Calculated properties

1. In2Zn9Ca3 (Immm): r2SCAN ⟨V_Bader⟩(Ca) 14.2 Å³, ⟨V_Bader⟩(Zn) 20.1 Å³, ⟨V_Bader⟩(In) 24.4 Å³
2. NbTl2Na3Se6 (C2/m): r2SCAN+rVV10 ⟨V_Bader⟩(Na) 9.7 Å³, ⟨V_Bader⟩(Tl) 23.5 Å³, ⟨V_Bader⟩(Nb) 13.7 Å³, ⟨V_Bader⟩(Se) 34.0 Å³